Simulation summary

## a free-standing (011) film of 8 cation layers cut from non-polar orthorhombic (Pbcn) Hf0.5Zr0.5O2, indexed on a 4.9 × 5.7 × 5.2 Å cell, Hf and Zr in alternate planes, with 2 H2O taken up on each face per 38 Å² cell
r2SCAN+rVV10 results
remark: this method missed its lab check; it may have no barrier to the lower form; only metastable
specific surface energy (mean of both faces, relative to the crystal and free H2O at 0 K): 0.44 J m-2
ΔE per adsorbed H₂O with respect to the clean film (negative when adsorption is favored): -1.793 eV

## antipolar Pbca HfO₂ (010) slab in vacuum (6 cation layers), indexed on a 10.0 × 5.2 × 5.0 Å cell, at +3% biaxial strain, bare
LDA on r2SCAN+rVV10 geometries results
remark: not checked against measurements; it may have no barrier to the lower form; only metastable
specific surface energy (mean of both faces, relative to the equally strained crystal): 1.69 J m-2
energy difference ΔE relative to the undeformed monoclinic (P21/c) bulk crystal: 615.1 meV per cation
absolute vacuum-level difference between the two surfaces: 0.00 eV